Computed values

| formula | case | method | remark | CTL (+4/+3) relative to the o-HfO₂ VBM [eV] | CTL (+3/0) relative to the o-HfO₂ VBM [eV] |
|---|---|---|---|---|---|
| V_O with NH added near the interface of o-HfO₂(100) on a-SiO₂ | offset 0.3 Å from interface no. 1 toward the interior of the orthorhombic HfO₂ | hybrid DFT (HSE06) | one site in one model; the passivant doesn't stay bonded at the defect; includes a wider rearrangement of the stack; its depth differs with its charge; this method missed its lab check | 1.09 | 1.75 |